First-principles data

the wet-etch step in which HBr in water breaks the Cd-Te bond of the CdTe cluster model Cd(OH)(H2O)2-TeH (3 further explicit waters, etchant at 1 mol/L, its parts already together, a path on which the metal first binds the new group) was studied in r²SCAN-D4/SMD//B3LYP-D4 (remark: this method missed its lab check; the metal has fewer neighbors than in many solids, so may react far more easily than its film; the metal may hold too few waters; ωB97M-V's barriers on metals are below measured ones), where its Gibbs energy barrier at 25 °C (largest rise from the reactants or any minimum reached first) equals 53.4 kJ/mol and its log10 of the Eyring rate per bond in s⁻¹ (25 °C, 1 mol/L of preassociated etchant) equals 3.4.
the cleavage of the Si–N bond of the silicon nitride cluster model Si(NH2)3-NH2 by H3PO4 in aqueous solution (no further explicit waters, etchant at 1 mol/L, associative path) was studied in DLPNO-CCSD(T)/CBS//B3LYP-D4 plus ωB97M-V/SMD solvation (remark: this method missed its lab check; ωB97M-V's Si-N barriers are far below those from measured etch rates), where its Gibbs energy barrier at 25 °C (largest rise from the reactants or any minimum reached first) equals 36.1 kJ/mol and its log10 of the Eyring rate per bond in s⁻¹ (25 °C, 1 mol/L of etchant) equals 6.5.
the Br2-induced oxidation in water of the Ga–N linkage in a GaCl2(H2O)–NH2 cluster representing GaN (3 further explicit waters, etchant at 1 mol/L, multistep oxidation) was studied in PBE0-D3(BJ)/SMD//B3LYP-D4 (remark: this method missed its lab check; a lower path may exist; rough, as its top isn't a saddle; the metal has fewer neighbors than in many solids, so may react far more easily than its film; the metal may hold too few waters; ωB97M-V's barriers on metals are below measured ones), where its Gibbs energy barrier at 25 °C (largest rise from the reactants or any minimum reached first) equals 86.7 kJ/mol and its log10 of the Eyring rate per bond in s⁻¹ (25 °C, 1 mol/L of etchant) equals -2.4.
Within ωB97M-V/C-PCM//B3LYP-D4, the aqueous cleavage of the Si-O bond of SiF3-OSO2OH (a cluster model of SiO2 in sulfuric acid) by F⁻ (3 further explicit waters, etchant at 1 mol/L, a second alternative to the lowest path found, associative path) (remark: this method missed its lab check) is found to have a Gibbs energy barrier at 25 °C (largest rise from the reactants or any minimum reached first) of 26.3 kJ/mol.
Within ωB97M-V/SMD//B3LYP-D4, the In-O bond-breaking reaction in wet etching of In silicate by aqueous H3PO4 (cluster model In(OH)2(H2O)-OSi(OH)3) (3 further explicit waters, etchant at 1 mol/L, a path on which the metal first binds the new group) (remark: this method missed its lab check; the metal has fewer neighbors than in many solids, so may react far more easily than its film; the metal may hold too few waters; ωB97M-V's barriers on metals are below measured ones; forms with a further bridge, which can be much lower, were left out) is found to have a Gibbs energy barrier at 25 °C (largest rise from the reactants or any minimum reached first) of 45.2 kJ/mol and a log10 of the Eyring rate per bond in s⁻¹ (25 °C, 1 mol/L of etchant) of 4.9.
the wet-etch step in which HF in water breaks the Ge-O bond of the GeO2 cluster model Ge(OH)3-OGe(OH)3 (no further explicit waters, etchant at 1 mol/L, an alternative to the lowest path found, associative path) was studied in PBE0-D3(BJ)/SMD//B3LYP-D4 (remark: this method missed its lab check), where its Gibbs energy barrier at 25 °C (largest rise from the reactants or any minimum reached first) equals 76.4 kJ/mol.
the aqueous cleavage of the B-N bond of B(NH2)2-NHB(NH2)2 (a cluster model of boron nitride) by acid hydrolysis with H3O⁺ (3 further explicit waters, etchant at 1 mol/L, associative path) was studied in ωB97M-V/C-PCM//B3LYP-D4 (remark: this method missed its lab check; probably overstates the barrier, as another protonated group would leave first), where its Gibbs energy barrier at 25 °C (largest rise from the reactants or any minimum reached first) equals 55.4 kJ/mol and its log10 of the Eyring rate per bond in s⁻¹ (25 °C, 1 mol/L of etchant) equals 3.1.
the aqueous reaction Si(OH)2NH(SiH2NH) (ring cluster model of silicon nitride) + HF with Si–N cleavage at Si(OH)2-NH (3 further explicit waters, etchant at 1 mol/L, direct path with no adduct) was studied in DLPNO-CCSD(T)/CBS//B3LYP-D4 plus ωB97M-V/SMD solvation (remark: this method missed its lab check; ωB97M-V's Si-N barriers are far below those from measured etch rates), where its Gibbs energy barrier at 25 °C (largest rise from the reactants or any minimum reached first) equals 28.6 kJ/mol and its log10 of the Eyring rate per bond in s⁻¹ (25 °C, 1 mol/L of etchant) equals 7.8.
Within ωB97M-V/SMD//B3LYP-D4, the cleavage of the Si–N bond of the silicon nitride cluster model SiF3-NHSiF3 by HF in aqueous solution (3 further explicit waters, etchant at 1 mol/L, an alternative to the lowest path found, associative path) (remark: this method missed its lab check; ωB97M-V's Si-N barriers are far below those from measured etch rates) is found to have a Gibbs energy barrier at 25 °C (largest rise from the reactants or any minimum reached first) of 33.5 kJ/mol.
Within DLPNO-CCSD(T)/CBS//B3LYP-D4 plus ωB97M-V/SMD solvation, the cleavage of the Si–Si bond in the Si cluster model Si(OH)3-SiH2F by aqueous F⁻ (3 further explicit waters, etchant at 1 mol/L, an alternative to the lowest path found, associative path) (remark: this method missed its lab check) is found to have a Gibbs energy barrier at 25 °C (largest rise from the reactants or any minimum reached first) of 56.6 kJ/mol.
aqueous acid attack by H3O⁺ on cluster-modeled SiGe (SiH(GeH3)(OH)-GeH3) with hydrolytic Si-Ge bond rupture (3 further explicit waters, etchant at 1 mol/L, direct path with no adduct) was studied in ωB97M-V/SMD//B3LYP-D4 (remark: this method missed its lab check; probably too high, as the hydronium must stay beside the bond; ωB97M-V's barriers for Ge and SiGe are far above those from measured etch rates), where its Gibbs energy barrier at 25 °C (largest rise from the reactants or any minimum reached first) equals 133.9 kJ/mol, its log10 of the Eyring rate per bond in s⁻¹ (25 °C, 1 mol/L of etchant) equals -10.7 and its log10 of the second-order Eyring rate constant per bond in L mol⁻¹ s⁻¹ (25 °C, dilute limit) equals -10.7.
the aqueous cleavage of the Ge-O bond of GeH2(GeH3)-OH (a cluster model of germanium) by acid hydrolysis with H3O⁺ (3 further explicit waters, etchant at 1 mol/L, associative path) was studied in ωB97M-V/SMD//B3LYP-D4 (remark: this method missed its lab check; rough, as its top isn't a saddle), where its Gibbs energy barrier at 25 °C (largest rise from the reactants or any minimum reached first) equals 28.1 kJ/mol, its log10 of the Eyring rate per bond in s⁻¹ (25 °C, 1 mol/L of etchant) equals 7.9 and its log10 of the second-order Eyring rate constant per bond in L mol⁻¹ s⁻¹ (25 °C, dilute limit) equals 7.9.